r2SCAN run on InGa4AsP4 (I-4, No. 82) (remark: doubtful: it includes the strain energy of another functional's geometry) finished: energy of mixing ΔE_mix (reference states: InGa4As5 and InGa4P5, both in space group I-4) = 0.601 meV per atom